{"compound": "Au3Sn2", "space_group": "Fdd2", "system": "(010) surface, 7.0 Å film", "method": "LDA", "remark": "doubtful: it includes the strain energy of another functional's geometry", "surface energy [J m-2]": 0.97}
{"compound": "(001) orthorhombic magnesium orthogermanate surface", "space_group": "Fddd, #70", "system": "t_film = 13.5 Å", "method": "r2SCAN", "surface energy [J m-2]": 1.19}
{"compound": "(100) tetragonal thulium iron silicide TmFe4Si2 surface", "space_group": "P42/mnm, #136", "system": "t_film = 3.5 Å", "method": "PBEsol", "surface energy [J m-2]": 2.45}
{"compound": "(110) tetragonal Ca-Mg-Au compound CaMgAu2 surface", "space_group": "P4/mmm, #123", "system": "t_film = 9.7 Å", "method": "PBEsol", "surface energy [J m-2]": 0.75}
{"compound": "(010) orthorhombic scandium indium nitride ScIn2N3 surface", "space_group": "Immm, #71", "system": "t_film = 4.6 Å", "method": "PET-OMat-S (machine-learned potential)", "surface energy [J m-2]": 0.74}
{"compound": "Y3CBi", "space_group": "P4/mbm", "system": "(100) surface, 10.3 Å film", "method": "r2SCAN", "surface energy [J m-2]": 1.01}
{"compound": "(100) tetragonal Mn-Ga compound MnGa3 surface", "space_group": "P42/mnm, #136", "system": "t_film = 6.2 Å", "method": "HSE06", "remark": "doubtful: it includes the strain energy of another functional's geometry", "surface energy [J m-2]": 0.94}
{"compound": "AuAgBiSe3", "space_group": "P21/m", "system": "(010) surface, 8.2 Å film", "method": "vdW-DF", "remark": "doubtful: it includes the strain energy of another functional's geometry", "surface energy [J m-2]": 0.19}
{"compound": "AgAl", "space_group": "C2/m", "system": "(100) surface, 12.2 Å film", "method": "r2SCAN", "surface energy [J m-2]": 1.19}
{"compound": "(100) orthorhombic Pt-Al compound PtAl3 surface", "space_group": "Pnma, #62", "system": "t_film = 6.8 Å", "method": "LDA", "remark": "doubtful: it includes the strain energy of another functional's geometry", "surface energy [J m-2]": 1.47}
{"compound": "(010) monoclinic calcium zinc arsenide CaZnAs surface", "space_group": "C2/m, #12", "system": "t_film = 10.5 Å", "method": "HSE12s", "remark": "doubtful: it includes the strain energy of another functional's geometry", "surface energy [J m-2]": 0.66}
{"compound": "(10-10) hexagonal magnesium scandium boride MgSc2B6 surface", "space_group": "P6/mmm, #191", "system": "t_film = 4.7 Å", "method": "r2SCAN", "surface energy [J m-2]": 3.11}
{"compound": "(010) orthorhombic palladium telluride Pd3Te2 surface", "space_group": "Ibam, #72", "system": "t_film = 5.5 Å", "method": "PBEsol", "surface energy [J m-2]": 0.52}
{"compound": "(11-20) rhombohedral CsRbHCl surface", "space_group": "R3m, #160", "system": "t_film = 6.8 Å", "method": "r2SCAN", "surface energy [J m-2]": 0.24}
{"compound": "Ca2MgRh3", "space_group": "P63/mmc", "system": "(10-10) surface, 4.7 Å film", "method": "r2SCAN", "surface energy [J m-2]": 1.21}
{"compound": "(100) tetragonal Rh-Ni compound RhNi surface", "space_group": "I41/amd, #141", "system": "t_film = 9.0 Å", "method": "PET-OMat-S (machine-learned potential)", "surface energy [J m-2]": 2.32}
{"compound": "(010) monoclinic InAl4As2Sb3 surface", "space_group": "Cm, #8", "system": "t_film = 8.5 Å", "method": "HSE06", "surface energy [J m-2]": 0.57}
{"compound": "(11-20) rhombohedral Ru-Co-Ni compound Ru2CoNi surface", "space_group": "R-3m, #166", "system": "t_film = 5.2 Å", "method": "MACE-MPA-0 (machine-learned potential)", "surface energy [J m-2]": 2.40}
{"compound": "Cs2SrSn2S4", "space_group": "C2/m", "system": "(100) surface, 7.9 Å film", "method": "HISS+SOC", "remark": "doubtful: it includes the strain energy of another functional's geometry", "surface energy [J m-2]": 0.13}
{"compound": "(100) orthorhombic Ti-Rh compound TiRh5 surface", "space_group": "Cmmm, #65", "system": "t_film = 7.6 Å", "method": "HSE06", "remark": "doubtful: it includes the strain energy of another functional's geometry", "surface energy [J m-2]": 2.70}
{"compound": "(100) orthorhombic In2SeS surface", "space_group": "Pmn21, #31", "system": "t_film = 10.1 Å", "method": "HSE06", "surface energy [J m-2]": 0.51}
{"compound": "Sc4Zn", "space_group": "I4/mmm", "system": "(101) surface, 12.7 Å film", "method": "HSE12", "remark": "doubtful: it includes the strain energy of another functional's geometry", "surface energy [J m-2]": 1.46}
{"compound": "(001) tetragonal scandium niobium germanide ScNbGe surface", "space_group": "P4/nmm, #129", "system": "t_film = 22.1 Å", "method": "r2SCAN", "surface energy [J m-2]": 1.10}
{"compound": "(010) orthorhombic Pt-Ni-Al compound Pt3Ni2Al surface", "space_group": "Cmmm, #65", "system": "t_film = 17.4 Å", "method": "PET-OMat-S (machine-learned potential)", "surface energy [J m-2]": 1.88}
{"compound": "(11-20) rhombohedral Cd4ZnSSe4 surface", "space_group": "R3m, #160", "system": "t_film = 6.3 Å", "method": "LDA", "remark": "doubtful: it includes the strain energy of another functional's geometry", "surface energy [J m-2]": 0.46}
{"compound": "(110) monoclinic Co-Pt-Ni compound Co3PtNi2 surface", "space_group": "C2/m, #12", "system": "t_film = 9.7 Å", "method": "HSE12s", "remark": "doubtful: it includes the strain energy of another functional's geometry", "surface energy [J m-2]": 1.79}
{"compound": "Y2RhSn", "space_group": "P21/m", "system": "(010) surface, 5.8 Å film", "method": "TM", "remark": "doubtful: it includes the strain energy of another functional's geometry", "surface energy [J m-2]": 1.43}
{"compound": "(110) orthorhombic Ag2HgGeSe2Te2 surface", "space_group": "Fmm2, #42", "system": "t_film = 15.3 Å", "method": "PBEsol", "surface energy [J m-2]": 0.25}
{"compound": "NbMo2Pt", "space_group": "Ama2", "system": "(110) surface, 6.1 Å film", "method": "MACE-MPA-0 (machine-learned potential)", "surface energy [J m-2]": 2.48}
{"compound": "(100) monoclinic Mn-Zn-Ga compound Mn3Zn2Ga2 surface", "space_group": "C2/m, #12", "system": "t_film = 13.4 Å", "method": "LDA", "remark": "doubtful: it includes the strain energy of another functional's geometry", "surface energy [J m-2]": 1.64}
{"compound": "(110) tetragonal Ni-Cu-Al compound NiCuAl surface", "space_group": "I4mm, #107", "system": "t_film = 8.2 Å", "method": "MACE-MPA-0 (machine-learned potential)", "surface energy [J m-2]": 1.40}
{"compound": "(0001) hexagonal Pd-In compound Pd3In surface", "space_group": "P63/mmc, #194", "system": "t_film = 6.8 Å", "method": "r2SCAN", "surface energy [J m-2]": 1.32}